First-principles data

Formula  Space group  System  Theory  Remark  Result  experiment
(11-20) rhombohedral NiS surface  -  14.1-Å-thick slab  PBEsol  -  mean nearest-neighbor separation 2.195 Å; vertical distance between the film's topmost and bottommost nuclei 12.76 Å; minimum distance between any two atoms 2.164 Å  -
HfTiO4  Pmc21  In substituting for Ti, 1 in 4  vdW-DF  doubtful: it includes the strain energy of another functional's geometry  energy of substitution 7.28 eV  -
monoclinic Ga3Al2N5  Cm  Cd at the Al position (CdAl) (site 1 of 2), 1 of 6 replaced  PBEsol  -  energy of substitution 5.70 eV  -
tetragonal RuNiSi2  P4/mmm  -  PBEsol  -  C13 182.9 GPa; C33 363.8 GPa; C44 87.67 GPa; νH 0.348; longitudinal sound speed in the polycrystalline material 6.726 km s⁻¹; vt (polycrystal) 3.251 km s⁻¹  -
Co2InSb  P21  (100) surface, 4.9 Å film  PBEsol  -  mean nearest-neighbor separation 2.462 Å; vertical distance between the film's topmost and bottommost nuclei 3.702 Å; minimum distance between any two atoms 2.355 Å  -
CuPt-ordered Ga2PAs  -  neutral P-on-Ga antisite (PGa) (next to 1 Ga and 3 P), 28-atom simulation cell  revPBE  -  calculated max. energy gap near EF 0.200 eV; calculated ε(lowest unoccupied) − ε(highest occupied) 0.200 eV  undoped GaP0.5As0.5 (alloy, F-43m): band gap 2.05 eV
rhombohedral WSSe  R3m  two-dimensional (2D) nanosheet, 3-layer-thick film  PBE  doubtful  electron affinity 5.14 eV  -
LaNi2Ge2  Fmmm  -  LAK  doubtful  electronic density of states near the Fermi level (within about 0.4 eV) 0.696 states/eV per atom  -
(110) InSb surface  -  4.6-Å-thick slab  MS2  -  electron affinity 3.78 eV  electron affinity 4.59 eV (single crystal, (110) face, photoelectric threshold minus gap)
TiO2  -  (001) film, about 9 Å thick  LDA  -  electron affinity 4.27 eV  -
2H-TaS2  -  -  PBE+D3(BJ)  -  a-axis length 3.301 Å; c-axis lattice parameter 11.71 Å; theoretical density 7.365 g/cc; mean nearest-neighbor separation 2.468 Å; mean layer spacing 5.855 Å  a = 3.31, c = 12.1 Å (hexagonal, two-layer), density 6.86 g/cm³ (hexagonal)
B2 HfRu  -  -  PBE  -  electronic density of states near the Fermi level (within about 0.2 eV) 0.231 states/eV per atom; avg. Fermi velocity vF 6.962 10⁵ m/s  -